According to r2SCAN meta-GGA, an O atom (neighbours Ga at 1.87 Å (which has 3 O), In at 2.12 Å (6 O), In at 2.21 Å (6 O); 3.26 Å from the defect) at an O vacancy holding one H (charge 0; as H on metal; the missing O was bonded to 2 Ga and 1 Zn; nearest metals Zn at 1.8 Å, Ga at 1.9 Å, Ga at 1.9 Å, Zn at 3.2 Å and In at 3.3 Å) in amorphous form of InGaZnO₄ (remark: not checked against measurements; a learned potential made the glass; it may ionize in a larger cell; this form is never the stable one in HSE06) has an isotropic component of the ¹⁷O hyperfine tensor of -57.8 MHz, an oxygen-17 principal hyperfine parameter A of smallest magnitude of -51.4 MHz, an intermediate-magnitude ¹⁷O A-tensor principal component of -51.7 MHz and a principal ¹⁷O HFCC (largest in magnitude) of -70.4 MHz.